Si(110)-H surface (one H on each top Si atom) at an adsorbed HF coverage of 2.4 per nm², 1.25 nm² surface cell
functional: HSE06//r2SCAN+rVV10
remark: a rebuilt layer, which a real surface needn't reach; r2SCAN+rVV10 missed its lab check on level shifts
highest occupied energy level in the top half of the slab with respect to vacuum: -5.60 eV
conduction band edge of the slab's upper half on the absolute (vacuum) scale: -3.87 eV

α-quartz SiO<sub>2</sub>(0001) after exchange of 2.8 O/nm² for F at a F:O ratio of 2:1, starting from the bare siloxane termination, 1.44 nm² surface cell
functional: HSE06//r2SCAN+rVV10
remark: a rebuilt layer, which a real surface needn't reach
highest occupied energy level in the top half of the slab with respect to vacuum: -10.01 eV
conduction band edge of the slab's upper half on the absolute (vacuum) scale: -1.75 eV

surface of amorphous InGaZnO<sub>4</sub>, initially clean, on which O atoms at an areal density of 1.7 nm⁻² have each been replaced with 2 Br, 1.16 nm² surface cell
functional: r2SCAN+rVV10
remark: one patch of a glass that a learned potential made
highest occupied energy level in the top half of the slab with respect to vacuum: -7.27 eV
conduction band edge of the slab's upper half on the absolute (vacuum) scale: -5.48 eV

Si<sub>0.5</sub>Ge<sub>0.5</sub>(100)-(2×1) with one H per dimer atom, after I substitution of 4.9 H per nm², 1.23 nm² surface cell
functional: HSE06//r2SCAN+rVV10
remark: one random arrangement of the alloy; r2SCAN+rVV10 missed its lab check on level shifts
highest occupied energy level in the top half of the slab with respect to vacuum: -5.95 eV
conduction band edge of the slab's upper half on the absolute (vacuum) scale: -4.21 eV

initially clean AlN(10-10) with 3.2 nm⁻² of N replaced, each by 3 Br, 0.93 nm² surface cell
functional: r2SCAN+rVV10
remark: a rebuilt layer, which a real surface needn't reach
highest occupied energy level in the top half of the slab with respect to vacuum: -6.52 eV
conduction band edge of the slab's upper half on the absolute (vacuum) scale: -2.80 eV

HBr/α-Al<sub>2</sub>O<sub>3</sub>(0001) adsorption system (5.1 molecules nm⁻², initially clean surface), 1.37 nm² surface cell
functional: HSE06//r2SCAN+rVV10
highest occupied energy level in the top half of the slab with respect to vacuum: -8.45 eV
conduction band edge of the slab's upper half on the absolute (vacuum) scale: -2.23 eV

hydroxylated β-Ga2O3(010), with 5.8 terminal OH and 5.8 bridging OH per nm², after replacing 11.6 OH per nm² by Cl, 1.37 nm² cell
functional: HSE06//r2SCAN+rVV10
remark: a rebuilt layer, which a real surface needn't reach
highest occupied energy level in the top half of the slab with respect to vacuum: -8.67 eV
conduction band edge of the slab's upper half on the absolute (vacuum) scale: -4.60 eV

structurally rearranged NH<sub>2</sub>- and NH-functionalized amorphous Si<sub>3</sub>N<sub>4</sub> with fluorine in place of 0.9 NH<sub>2</sub> groups per square nanometer, 1.16 nm² surface cell
functional: r2SCAN+rVV10
remark: one patch of a glass that a learned potential made
highest occupied energy level in the top half of the slab with respect to vacuum: -5.32 eV
conduction band edge of the slab's upper half on the absolute (vacuum) scale: -0.86 eV